T-phase (P42/nmc) Hf0.5Zr0.5O2 (110) film with 6 layers of metal ions and vacuum on both sides, 3.6 x 3.6 x 5.2 Å reference cell for hkl, interleaved Hf and Zr planes, top and bottom surfaces each with 2 HCl adsorbed per 26 Å² cell
functional: r2SCAN+rVV10
remark: not checked against measurements; it may have no barrier to the lower form; only metastable
effective coordination number in cation layer 1 (counted from the surface, mean of both faces): 6.4
effective coordination number in cation layer 2 (counted from the surface, mean of both faces): 6.75
effective coordination number in cation layer 3 (counted from the surface, mean of both faces): 6.6

T-phase (P42/nmc) HfO2 (101) film with 5 layers of metal ions and vacuum on both sides, hkl for a 3.6 × 3.6 × 5.2 Å cell, ε_biax = +1.5%, bare
functional: r2SCAN+rVV10
remark: not checked against measurements; it may have no barrier to the lower form; only metastable
effective coordination number in cation layer 1 (counted from the surface, mean of both faces): 5.6
effective coordination number in cation layer 2 (counted from the surface, mean of both faces): 6.6
effective coordination number in cation layer 3 (counted from the surface, mean of both faces): 6.6

free-standing (010) slab of polar orthorhombic (Pca21) ZrO2 with 3 cation layers, polar along c, both faces bare
functional: r2SCAN+rVV10
remark: not checked against measurements; it may have no barrier to the lower form; only metastable
effective coordination number in cation layer 1 (counted from the face with the higher vacuum level): 4.4
effective coordination number in cation layer 2 (counted from the face with the higher vacuum level): 6.6
effective coordination number in cation layer 3 (counted from the face with the higher vacuum level): 5.2

freestanding anatase (I41/amd) TiO2 (112) slab with 10 cation layers, clean slab
functional: r2SCAN+rVV10
remark: not checked against measurements
effective coordination number in cation layer 1 (counted from the surface, mean of both faces): 4.2
effective coordination number in cation layer 2 (counted from the surface, mean of both faces): 5.9
effective coordination number in cation layer 3 (counted from the surface, mean of both faces): 6.0
effective coordination number in cation layer 4 (counted from the surface, mean of both faces): 6.0
effective coordination number in cation layer 5 (counted from the surface, mean of both faces): 6.0